Calculated properties

As1 Br1 Hg1 Zn1 in R3m | WC | theoretical band gap: 0.00 eV
Ga1 K3 P2 in C2/c | WC | theoretical band gap: 1.24 eV
Ba1 Ca1 Mn2 O6 in P4/mmm, +1.5% (001) biaxial strain | GGA-PBE (remark: not the ground state) | theoretical band gap: 0.00 eV
Heusler MnPd$_2$Ge in Fm-3m, -1.5% (001) biaxial strain | GGA-PBEsol | theoretical band gap: 0.00 eV
Co2 Pd1 Ru1 Si8 in Pmmm, P = 8 GPa | r²SCAN | theoretical band gap: 0.00 eV
Ga2 Ge1 O7 Si1 in Cm | HSE | theoretical band gap: 4.75 eV
WMo3S6Se2 in Pm, -1% uniaxial strain along [010] | PBE0@PBE | theoretical band gap: 2.03 eV
Ag1 Cd1 Cu1 in Imma | AM05 | theoretical band gap: 0.00 eV